Computed values

DFT (PBEsol) gives chalcopyrite silver aluminum disulfide [I-42d] a static dielectric constant κ of 8.3. DFT (PBEsol) predicts that ScGaAl2N4 [P3m1] has a static dielectric constant κ of 10.7. r²SCAN+D3(BJ)-ATM gives CdK2SiO4 [I-4] a static dielectric constant κ of 13.4. DFT (PBEsol) predicts that Al4CO4 (aluminum tetraoxycarbide) [Cmc2_1] (-1% uniaxial deformation along [010]) has a static dielectric constant κ of 6.3.